[r²SCAN] Ga3CuY2 (No. 156): colour CIELAB (L*) = 81, colour CIELAB (a*) = -3, colour CIELAB (b*) = 8, colour CIELAB (C*) = 8
[r²SCAN] Ir3VLa2P4 (No. 115): elastic constant (C11) = 271 GPa, elastic constant (C12) = 104 GPa, elastic constant (C13) = 110 GPa, elastic constant (C33) = 236 GPa, elastic constant (C44) = 83.1 GPa, elastic constant (C66) = 70.1 GPa
[r²SCAN] La5Pb3As (P63/mcm): states at the Fermi level = 0.15 per eV per atom
[r2SCAN+rVV10] IrBa6P2Br3 (No. 12): electrons per atom (filled shells, Ba 5p) = 6.0, band centre from the valence band top (filled shells, Ba 5p) = -12.67 eV, electrons per atom (filled shells, Ir 5d) = 9.0, band centre from the valence band top (filled shells, Ir 5d) = -0.65 eV, electrons per atom (filled shells, P 3p) = 5.0, band centre from the valence band top (filled shells, P 3p) = -0.32 eV
[r²SCAN] Pt3SrSi2 (No. 194): volume = 18.6 Å³/atom
[r²SCAN] Sc4AuZnC2 (P-6m2): colour CIELAB (L*) = 75, colour CIELAB (a*) = -1, colour CIELAB (b*) = 1, colour CIELAB (C*) = 2
[r²SCAN] HfSrTeO6 (No. 163): electrons per atom (filled shells, O 2p) = 5.0, band centre from the valence band top (filled shells, O 2p) = -1.82 eV
[r²SCAN] Nb9Co2S6 (No. 189): elastic constant (C11) = 183 GPa, elastic constant (C12) = 87.6 GPa, elastic constant (C13) = 83.7 GPa, elastic constant (C33) = 230 GPa, elastic constant (C44) = 66.1 GPa
[r2SCAN shifted to the HSE06 gap] Ba3Al2O5Cl2 (I213): onset of direct absorption at 10 per μm = 6.88 eV, direct absorption at 589 nm = 0.00 per μm, efficiency of an ideal solar cell 0.5 μm thick by direct absorption = 0.0 %
[r²SCAN] ReErB4 (No. 55): mean interband ε2 from 800 to 2500 nm = 20
[r²SCAN] InIrCoSc (No. 216): elastic constant (C11) = 201 GPa, elastic constant (C12) = 117 GPa, elastic constant (C44) = 91.8 GPa
[r²SCAN] Sr2PtAu3Al4 (P-4m2): calculated band gap = 0.00 eV
[r2SCAN+rVV10] CaCs2GeBr6 (No. 225): field gradient Vzz (Cs) = 0.00 ×10²¹ V/m², field gradient Vzz (Ca) = 0.00 ×10²¹ V/m², field gradient Vzz (Ge) = 0.00 ×10²¹ V/m², field gradient Vzz (Br) = 17.6 ×10²¹ V/m², field gradient's asymmetry (Br) = 0.00, quadrupole coupling size (Br) = 131 MHz
[r²SCAN] Fe4Zr3As4 (No. 6): electrons per atom (filled shells, Zr 4d) = 3.2, band centre from the Fermi level (filled shells, Zr 4d) = -2.80 eV, electrons per atom (filled shells, Fe 3d) = 6.7, band centre from the Fermi level (filled shells, Fe 3d) = -2.78 eV, electrons per atom (filled shells, As 4s) = 1.6, band centre from the Fermi level (filled shells, As 4s) = -12.09 eV
[r2SCAN+rVV10] AmBr2 (No. 62): calculated least direct gap = 1.05 eV, calculated band gap with spin-orbit coupling = 0.56 eV
[r²SCAN] PtPd5Sc6 (No. 71): absorption of a small sphere in water (400 to 700 nm) = 32 μm²/μm³, absorption of a small sphere in water (700 to 1350 nm) = 6.1 μm²/μm³